DFT results

r2SCAN meta-GGA predicts that BaGdZn2Ge2(10-12) [P-3m1] has a vacuum work function of 3.39 eV.
r2SCAN meta-GGA gives HfMoO4(100) [Cmmm] a vacuum work function of 5.22 eV.
r2SCAN meta-GGA gives LaAlSi2(10-12) [P-3m1] a vacuum work function of 3.47 eV.
r2SCAN meta-GGA gives HfCuSi2(113) [P4/nmm] a vacuum work function of 4.14 eV.